Calculated properties

According to PBE+U, AgMnP₂O₇ (space group #4) has a magnetic moment of 0.36 Bohr magnetons per atom.
According to DFT-HSE06, a 2D form of manganese(II) chloride (MnCl₂) (on the lattice of CoCl2) has a magnetic moment of 1.67 Bohr magnetons per atom.
At the r2SCAN+rVV10 level, Ti2VPtAl4 (space group Pmmm) (at 4 GPa) (remark: doubtful) shows a magnetic moment of 0.25 Bohr magnetons per atom.
According to PBE+D3(BJ), MoPF (space group #187) has a magnetic moment of 0.10 Bohr magnetons per atom.